Computed values

Sc<sub>4</sub>InBN<sub>6</sub> in P3m1 | PBE | calculated electronic band gap 0.98 eV
SnZnO<sub>2</sub> in C2/m | HSE06 | calculated electronic band gap 0.00 eV
MgCd<sub>2</sub>Mn<sub>3</sub>Te<sub>6</sub> in P4/mmm, at 1 GPa | PBEsol | calculated electronic band gap 0.00 eV
ordered Hf<sub>0.5</sub>Zr<sub>0.5</sub>O<sub>2</sub> in I4<sub>1</sub>/a | LDA | calculated electronic band gap 4.17 eV
SnGe3O8 in P2, -1% uniaxial strain along [001] | HSE06@PBE | calculated electronic band gap 3.46 eV
ordered Sn<sub>0.5</sub>Ge<sub>0.5</sub>S in Pmc2<sub>1</sub> | HSE06 | calculated electronic band gap 1.62 eV
ordered Sn<sub>0.0625</sub>Ge<sub>0.1875</sub>Si<sub>0.75</sub> in Cm, +2.4% biaxial strain in the (100) plane | HSE06@PBE (remark: doubtful: the step to a band edge, which was taken from another method's bands, may not hold here) | calculated electronic band gap 0.69 eV
ordered W<sub>0.25</sub>Mo<sub>0.75</sub>S<sub>2</sub> in Cm, -1% uniaxial strain along [010] | GFN1-xTB (tight binding) (remark: doubtful: it relaxed to a cell whose proportions differ from the given one's by over 8%) | calculated electronic band gap 1.29 eV
rhombohedral tungsten(IV) sulfide, -0.8% uniaxial strain along [11-20] | HSE06@PBE | calculated electronic band gap 1.35 eV; vs measured: unstrained WS2 (3R, R3m): optical gap 2.07 eV
PbCdSe<sub>2</sub>O<sub>6</sub> in Pm | r2SCAN | calculated electronic band gap 3.25 eV
Bi2O2Se in I4/mmm, +2.4% biaxial strain in the (110) plane | HSE06@PBE | calculated electronic band gap 1.11 eV
SnVS<sub>3</sub>Se in P3m1, at 6 GPa | r2SCAN+rVV10 | calculated electronic band gap 0.00 eV
Pt<sub>2</sub>CuAl<sub>2</sub> in P3m1 | PBE | calculated electronic band gap 0.00 eV
HgAg<sub>3</sub> in Pm-3m | r2SCAN+rVV10 | calculated electronic band gap 0.00 eV
InGa5P6 in Cm, +3.6% shear strain between [100] and [001] | r2SCAN | calculated electronic band gap 1.46 eV
Au<sub>2</sub>AgIn in P-6m2 | LDA | calculated electronic band gap 0.00 eV
Cu<sub>3</sub>HgC in Pm-3m, -2.4% biaxial strain in the (001) plane | r2SCAN | calculated electronic band gap 0.00 eV
AgLaO<sub>2</sub> in P6<sub>3</sub>/mmc | PBEsol | calculated electronic band gap 2.98 eV
Al3Ga5N8 in Pmm2 | LDA | calculated electronic band gap 2.23 eV
Ti<sub>2</sub>NbCN<sub>2</sub> in Amm2, +1% biaxial strain in the (100) plane | PBE | calculated electronic band gap 0.00 eV
Hf<sub>2</sub>Zr<sub>2</sub>SnO<sub>10</sub> in R-3m | PBEsol0 | calculated electronic band gap 5.00 eV
Ca<sub>3</sub>AsSb in Pm-3m, +2.4% uniaxial strain along [110] | GW (G0W0@PBE) | calculated electronic band gap 0.85 eV
In<sub>6</sub>WO<sub>12</sub> in R-3 | HSEsol | calculated electronic band gap 3.60 eV
Ba<sub>4</sub>HfZr<sub>3</sub>O<sub>12</sub> in Im-3m, +1% biaxial strain in the (001) plane | HSE06@PBE | calculated electronic band gap 5.07 eV